Computed values

formula & symmetry & case & functional & remark & result \\
\hline
chalcopyrite AgAlS$_{2}$ & - & substitutional Pd impurity at the Al site, 1 in 8 & GGA-PBEsol & doubtful & substitutional energy 3.8 eV \\
Ba$_{4}$Mg$_{3}$ & I4/mmm & substitutional Sr impurity at the Ba site (4-fold site), 1 in 20 & SevenNet-l3i5 (machine-learned potential) & - & substitutional energy 0.1 eV \\
Zr4S5SeTe2 & Pm & Br substituting for S (site 5 of 5), 1 in 15 & HSE06+D3(BJ) & - & DOS near E$_{F}$ (about ±0.4 eV) 0.217 states/eV per atom \\
Co$_{3}$CuAl$_{2}$ & P3m1 & (11$\bar{2}$0) slab, 3.9 Å film & PET-OMat-S (machine-learned potential) & - & surface energy 1.8 J m-2 \\
Sc$_{2}$Cu$_{2}$Bi & P4/mbm & - & r²SCAN & - & DOS near E$_{F}$ (about ±0.4 eV) 0.504 states/eV per atom \\
In$_{7}$As$_{5}$Sb$_{2}$ & Immm & neutral As monovacancy (site 1 of 3), 28-atom cell, from the pure elements & GGA-PBEsol & - & formation energy E$_{f}$ 0.2 eV \\
ZrSeTe & Cm & substitutional Cl impurity at the Te site (site 1 of 4), 1 in 12 & HSE06+D3(BJ) & - & substitutional energy -1.2 eV \\
TeSe3O & P1 & As substituting for Se (site 4 of 6), 1 in 18 & TM & doubtful: it includes the strain energy of another functional's geometry & substitutional energy 1.0 eV \\
Zr$_{4}$NiSn & P4/mcc & neutral Sn monovacancy, 24-atom cell, from the pure elements & LDA & doubtful: it includes the strain energy of another functional's geometry & formation energy E$_{f}$ 2.6 eV \\
GdPdSb & - & (10$\bar{1}$0)-cut slab, about 8 Å thick, with Ni for the outermost Pd & HSE03 & doubtful & EA 4.3 eV \\
Cd$_{2}$HgS$_{3}$ & Cm & neutral Cd monovacancy (site 2 of 4), 36-atom cell, from the pure elements & GGA-PBEsol & - & formation energy E$_{f}$ 3.7 eV \\
ZrCuGa & Pnma & (0 1 0) slab, 4.1 Å film & HSE06 & - & DOS near E$_{F}$ (about ±0.2 eV) 0.601 states/eV per atom \\